First-principles data

thermal ALD of NiSi on Ni/Si-terminated NiSi(111) from NiCp2, then SiH3Cl, doses: 10 Pa for 2 s then 100 Pa for 10 s, with 5 s purges
functional: a mean-field microkinetic model on r²SCAN+rVV10//rev-vdW-DF2 (worse than guessing on published processes)
remark: this model missed its lab check; the model has no sink for the precursor's carbon, so any that stays limits growth; no growth of NiSi, with solid C favoured; that may be false, as this functional puts deposition too far uphill; not yet steady
net Ni loading per cycle at T = 300 °C: 0.00 atoms/nm²
net Si loading per cycle at T = 300 °C: 0.00 atoms/nm²

thermal ALD of Ni2Si on Ni-terminated δ-Ni2Si(100) (axes b < a < c) from NiCp(NO), then SiCl4, then H2, doses: 10 Pa for 2 s then 100 Pa for 10 s then 100 Pa for 10 s, with 5 s purges
functional: a mean-field microkinetic model on RPBE//rev-vdW-DF2 (worse than guessing on published processes)
remark: this model missed its lab check; the precursor already loosens a ligand as it lands; the model has no sink for the precursor's carbon, so any that stays limits growth; self-limited growth, off the film's composition, with solid SiO2 favoured; not yet steady
net Ni loading per cycle at T = 200 °C: 0.20 atoms/nm²
net Si loading per cycle at T = 200 °C: 0.00 atoms/nm²

thermal ALD process for NiSi2 with Ni(CH2CHCH2)2 as the first precursor and Si3H8 as the second reactant on Si-terminated NiSi2(111), doses: 10 Pa for 2 s then 100 Pa for 10 s, with 5 s purges
functional: a mean-field microkinetic model on optB88-vdW//rev-vdW-DF2 (worse than guessing on published processes)
remark: this model missed its lab check; growth from the precursor alone may be false; the model has no sink for the precursor's carbon, so any that stays limits growth; saturation is unsure, as dense layers rebuild the surface; unlimited, CVD-like growth from an endless supply of gas, with solid C favoured; the amount may depend on the film's assumed reach; may be a numerical spike
net Ni loading per cycle at T = 300 °C: 66 atoms/nm²
net Si loading per cycle at T = 300 °C: 130 atoms/nm²